Simulation summary

Hf2TiN2O3 (Amm2, #38), neutral hafnium monovacancy (V_Hf) (site 1 of 3), relative to the pure elements, supercell of 48 atoms / r2SCAN+rVV10 / formation energy: 13.43 eV